Simulation summary

[PET-MAD-S 1.6+D3(BJ) (machine-learned potential)] Cd8Se7Te (P3m1): ΔH_f = -0.71 eV atom⁻¹
[DFT-LDA] ilmenite CdTiO3 (R-3): ΔH_f = -2.55 eV atom⁻¹; vs experiment: formation enthalpy = -1186.6 kJ/mol (hexagonal, 298 K)
[RPBE] HgNb3SnTa3 (R3) (remark: doubtful: it includes the strain energy of another functional's geometry): ΔH_f = 0.11 eV atom⁻¹
[DFT-LDA] BiSbTe3 (R3m) (remark: doubtful: it includes the strain energy of another functional's geometry): ΔH_f = -0.15 eV atom⁻¹
[SCAN] alpha-quartz SiO2 (P3121) (remark: doubtful: it includes the strain energy of another functional's geometry): ΔH_f = -3.08 eV atom⁻¹; vs experiment: formation enthalpy = -910.9 kJ/mol (low quartz (α-quartz), 298 K)
[DFT (PBEsol)] silver antimony sulfide (AgSbS2) (C2/c): ΔH_f = -0.19 eV atom⁻¹; vs experiment: AgSbS2 (phase not stated): formation enthalpy = -103 kJ/mol (298 K, EMF)
[MACE-MPA-0 (machine-learned potential)] O2PbSn (P4mm), nanosheet, 1 layer (remark: doubtful: it includes the strain energy of another functional's geometry): ΔH_f = -1.31 eV atom⁻¹
[PET-OMat-S+D3(BJ) (machine-learned potential)] Mg2ZnSi3N6 (Cm): ΔH_f = -0.89 eV atom⁻¹
[PBE+D3(BJ)] InSb3Se2Te4 (Pm), nanosheet, 1 layer: ΔH_f = -0.12 eV atom⁻¹
[DFT-LDA] BiInLiSb7Te14 (Pm): ΔH_f = -0.21 eV atom⁻¹
[rSCAN] WMoTe3S, sheet (remark: doubtful: it includes the strain energy of another functional's geometry): ΔH_f = -0.37 eV atom⁻¹
[DFT (PBEsol)] AsGa2InSb2 (I-4m2): ΔH_f = 0.05 eV atom⁻¹
[r²SCAN+D3(BJ)] SrLi4CTe (R3m) (remark: doubtful: it includes the strain energy of another functional's geometry): ΔH_f = -0.34 eV atom⁻¹
[rev-vdW-DF2] SeTe3W2 (C2/m), nanosheet, 1 layer: ΔH_f = -0.08 eV atom⁻¹
[DFT (PBEsol)] LiNa3S4 (P-6m2): ΔH_f = -0.87 eV atom⁻¹
[MACE-MPA-0 (machine-learned potential)] ReS6Se2W3 (Cm) (remark: doubtful: it includes the strain energy of another functional's geometry): ΔH_f = -0.62 eV atom⁻¹